Simulation summary

* Pb4SSe2Te (space group P4/mmm), (110) surface, 15.4 Å film: HSE06 mean distance to the nearest neighbour 2.948 Å, distance between the film's outermost nuclei 12.96 Å, shortest distance between two atoms 2.778 Å
* BaCoO2(10-10) surface (space group No. 152), 6.6 Å slab: PBEsol+U+SOC ionization potential 3.96 eV
* ordered CoGe0.2Si0.8(110) surface (space group No. 83), 4.5 Å slab: HSE06 computed band gap 0.00 eV
* TiRu2Ni2Al3 (space group No. 8): LDA density of states within about 0.4 eV of the Fermi level 0.469 states/eV per atom
* NbPdZn2 (space group No. 123): LDA density of states within about 0.2 eV of the Fermi level 0.449 states/eV per atom, mean Fermi velocity 5.349 10⁵ m/s
* Y6MnAs2 (space group No. 189): PBEsol+DMFT computed band gap 0.00 eV
* Rb4OBr2 (space group I4/mmm): PBE0-1/3 computed band gap 3.11 eV
* Sn3S4Se2 (space group C2/m): r2SCAN+D3(BJ) hole mass (harmonic mean over directions) 0.643 m_e
* chalcopyrite silver indium disulfide (space group No. 122): PBEsol computed widest gap near the Fermi level 0.259 eV, computed gap between filled and empty levels 0.259 eV [measured: band gap 1.9 eV (chalcopyrite, 298 K, low-temperature form)]
* ordered Cd0.8Zn0.2Se0.2Te0.8 (space group No. 119): PBEsol (remark: without LO-TO splitting) top optical phonon 182 cm⁻¹
* HfRuNiSi2 (space group No. 119), neutral nickel-on-hafnium antisite defect, calculated in a cell of 25 atoms: LDA density of states within about 0.4 eV of the Fermi level 0.478 states/eV per atom
* KCaBiI6 (space group No. 149): PBEsol shear modulus (Hill average) 3.59 GPa, Young's modulus (Hill average) 9.63 GPa, elastic constant C11 20.05 GPa, elastic constant C12 11.46 GPa, elastic constant C13 6.97 GPa